Simulation summary

r2SCAN+rVV10 gives (cyclopentadienyl)trimethoxohafnium adsorbed on pristine (100) surface of TiN (simulation cell cross-section 1.16 nm²) (remark: crowded by its periodic images) a shortest distance from the molecule's Hf to the surface's N of 2.12 Å, a shortest distance from the molecule's O to the surface's Ti of 2.06 Å, a largest Hf-O bond stretch on adsorption of 10 % and a Q_Bader(adsorbate) of -0.47 e. r2SCAN+rVV10 predicts that methoxo(methyl)bis(methylcyclopentadienyl)hafnium adsorbed on bare cubic TaN(100), distorted (simulation cell cross-section 1.54 nm²) (remark: a structure isn't fully relaxed; its electronic state is in doubt; the ideal slab's distortion is peculiar to this cell) has a shortest distance from the molecule's Hf to the surface's N of 2.16 Å, a shortest distance from the molecule's O to the surface's Ta of 2.12 Å, a shortest distance from the molecule's C to the surface's Ta of 2.62 Å, a largest Hf-O bond stretch on adsorption of 19 % and a Q_Bader(adsorbate) of -0.16 e.